compound	case	theory	remark	lg(r_net / s⁻¹) per site, competing pathways excluded, T = 150 °C	lg(r_net / s⁻¹) per site, competing pathways excluded, T = 250 °C	lg(r_net / s⁻¹) per site, competing pathways excluded, T = 350 °C	lg(r_net / s⁻¹) per site, competing pathways excluded, T = 450 °C
dried amorphous SiO2 surface exposing strained Si sites (free OH density 1.4 nm⁻²)	reaction O-H* + SiMe3(NMe2) → O-SiMe3* + HNMe2 (SiMe3(NMe2) = (dimethylamino)trimethylsilane), 1.45 nm² supercell, gas pressure 10 Pa	transition-state theory on optB88-vdW//r²SCAN+rVV10	r2SCAN+rVV10 missed its lab check on sticking probabilities; one patch of a glass that a learned potential made; the slab has a lower form; with estimated vibrations	-0.4	2.5	3.3	2.8